- ZnGaInO<sub>4</sub> [P2/m], Si<sub>Ga</sub>-Zn<sub>Ga</sub> complex, chemically ordered cations, lowest-energy relaxed structure in each charge state: DFT-HSE06 (remark: not checked against measurements) minimum principal component of the elastic dipole tensor for q = 0 (positive = expansive) -2.7 eV, median of the three elastic dipole tensor eigenvalues for the defect with charge 0 (positive when the crystal tends to expand) -1.8 eV, maximum eigenvalue of the elastic dipole tensor P<sub>ij</sub> for q = 0 (positive = expansive) 3.4 eV
- gas-phase dissociative ionization e⁻ + ZrF4(OMe2) → ZrF3(OMe2) + F⁺ + 2 e⁻: B2GP-PLYP-D3(BJ)//ωB97X-D3(BJ) (remark: not checked against measurements) thermodynamic energy threshold E<sub>thr</sub> at 0 K 24.15 eV
- SrRuO<sub>3</sub>/t-KNbO<sub>3</sub> (P4mm)/SrRuO<sub>3</sub> (001) junction with RuO<sub>2</sub>-terminated electrodes at zero bias (short circuit), 17 cation planes thick, ending in KO, cubic perovskite SrRuO3 strained to fit the film, abrupt single-domain model, planes counted from the interface that the polarization points away from: r2SCAN+rVV10 (remark: not checked against measurements) layer-resolved out-of-plane cation–anion polar shift (cation layer 7) 0.06 Å, layer-resolved out-of-plane cation–anion polar shift (cation layer 8) 0.11 Å, layer-resolved out-of-plane cation–anion polar shift (cation layer 9) 0.06 Å, layer-resolved out-of-plane cation–anion polar shift (cation layer 10) 0.11 Å, layer-resolved out-of-plane cation–anion polar shift (cation layer 11) 0.06 Å, layer-resolved out-of-plane cation–anion polar shift (cation layer 12) 0.11 Å
- am-Ga<sub>2</sub>O<sub>3</sub>, O atom (bonded to 3 Ga at 1.81 to 1.91 Å), defect-free, melt-quenched sample 1: DFT-r2SCAN (remark: such values missed their lab check; a learned potential made the glass) C_Q (e²qQ/h) of ¹⁷O 5.69 MHz, quadrupolar asymmetry parameter η<sub>Q</sub> 0.58
- freestanding HfO<sub>2</sub> membrane with (101) faces and 5 cation layers, derived from the tetragonal P42/nmc polymorph, orientation given for a 3.6 × 3.6 × 5.2 Å bulk cell, each surface with 4 NH in place of 4 O per 45 Å²: r2SCAN+rVV10 (remark: not checked against measurements; it may have no barrier to the lower form; sensitive to the arrangement of H; only metastable; the k-mesh can miss a band edge) ionisation energy (mean of both faces) 4.92 eV, electron affinity χ (two-surface average) 0.97 eV, theoretical bandgap (counting any surface states) 3.95 eV
- wurtzite GaN [P6<sub>3</sub>mc], Ge<sub>N</sub>, overall spin moment 0 μB when the defect charge is +5, 1 μB when it is +4, metastable arrangement when it is +5: HISS (remark: it has rearranged away from the named sites; the same atoms are lower as another defect; one charge is never the lowest (negative U); an unsure charge correction; such barriers missed their lab check, and real ones can be far lower) classical hole-capture energy barrier from the crossing of the configuration-coordinate curves, initial charge +4 0.07 eV, Marcus barrier for hole capture in charge state +4 0.07 eV
- Cl-covered Si(111), reaction SiCl2(g) + Cl* → SiCl3* (insertion in a surface bond) at a surface Si atom, 1.15 nm² cell: HSE06-D3(BJ)//r2SCAN+rVV10 with a ωB97M-V cluster correction (remark: not checked against measurements) transition-state energy relative to the adsorbed state 1.11 eV, E<sub>TS</sub> relative to separated reactants 0.77 eV, reverse activation energy 1.45 eV, overall energy barrier (largest rise from any state to a later one) 1.11 eV
- Si0.5Ge0.5(100), with OH on each dimer's Si and H on its Ge, on alternate sides of the row, etch step (*Ge)(*GeH)(*Si)Si(OH) + HF(g) + HF(g) → (*GeH)(*Si)SiF(OH) + *GeH + HF(g) (HF breaking the Si-Ge back bond, with a second HF as the proton's relay), at the Si that starts bonded to O at 1.66, Si at 2.36, Ge at 2.39 and Ge at 2.47 Å, whose 2.39 Å bond breaks, 1.22 nm² cell: HSE06-D3(BJ)//r2SCAN+rVV10 (remark: its k-points omit Γ, so the gap may be too wide; one random arrangement of the alloy) E<sub>LUMO</sub> − E<sub>vac</sub> of the slab (after the step, any gaseous product desorbed) -3.12 eV
- fcc Ir grain boundary (Σ13, symmetric tilt, rotation axis [001], GB plane (510)): RPBE (remark: the same calculation in r2SCAN missed its lab check) grain boundary energy 1.730 J/m^2
- gaseous SiCl3(OAc), name: (acetato)trichlorosilane: binary-encounter-Bethe (BEB) theory on Hartree-Fock orbitals with an ωB97M-V threshold (remark: not checked against measurements) total electron ionization (EI) cross-section maximum 17.4 Å², peak position of the electron-impact ionization cross section 80 eV
- (111) surface of platinum carrying 0.9 O per nm² on the terrace, etch step *Pt + *O → PtO(g) (the Pt is an adatom, and takes O from the terrace), 1.07 nm^2 surface supercell: transition-state theory on rev-vdW-DF2//r2SCAN+rVV10 (remark: not checked against measurements; its electronic state is in doubt; the products lie above the transition state) log10[k(25 °C)/s⁻¹] for crossing the barrier 4.8, log10[k(250 °C)/s⁻¹] for crossing the barrier 8.4, log10[k(600 °C)/s⁻¹] for crossing the barrier 10.3
- Si(OSiH<sub>3</sub>)<sub>3</sub>–OSiH<sub>3</sub> + H<sub>3</sub>O⁺(aq) (Si–O acid hydrolysis, SiO<sub>2</sub> cluster model), 3 extra explicit H2O, [etchant] = 1 M, second alternative to the lowest path found, associative: PBE0-D3(BJ)/SMD//B3LYP-D4 (remark: this method missed its lab check; probably too high, as the hydronium must stay beside the bond) Δ‡G at 25 °C (greatest increase from the reactants or any preceding local minimum) 103.2 kJ/mol
- monoclinic (P21/c) HfO2 with Ta on 3.12% of the cation sites and N on 1.56% of the anion sites, stress-free, one quasi-random Hf31TaO63N cell: DFT-PBEsol (remark: not checked against measurements) relative energy (polar Pca2_1 phase = 0) -64.7 meV per formula unit
- dissociative electron attachment to gas-phase C<sub>2</sub>H<sub>5</sub>Br giving CH<sub>2</sub>BrCH<sub>2</sub>⁻ (a weakly bound complex of fragments) + H, parent molecule: bromoethane: CCSD(T)//ωB97X-D3(BJ) (remark: not checked against measurements) thermodynamic energy threshold E<sub>thr</sub> at 0 K 0.99 eV
- amorphous In-Ga-Zn-O (In:Ga:Zn = 2:3:1), 14 O atoms (those within 4 Å of the defect) at interstitial H (charge -1; as H on metal; nearest metals Zn at 1.6 Å, Ga at 2.6 Å, Ga at 2.7 Å, Ga at 3.1 Å and Ga at 3.1 Å): DFT-r2SCAN (remark: not checked against measurements; a learned potential made the glass; usually not the lowest form at this charge; without the cell's charged background, about 0.2 eV higher per unit of positive charge) site-averaged initial-state O 1s CLBE shift relative to the same sites without the defect -0.19 eV
- CH<sub>2</sub>CN(CH<sub>2</sub>)CH<sub>2</sub>* dissociation to CH<sub>2</sub>CNCH<sub>2</sub>* + CH<sub>2</sub>* on NiSi<sub>2</sub>(111)-Si: rev-vdW-DF2 N-C bond length in the transition state (breaking bond) 2.49 Å, imaginary frequency of the transition state (magnitude, rigid slab) 161 cm^-1, net Bader charge of the adsorbate at the transition state -2.36 e, E<sub>ZPE</sub>(TS) − E<sub>ZPE</sub>(IS) -0.14 eV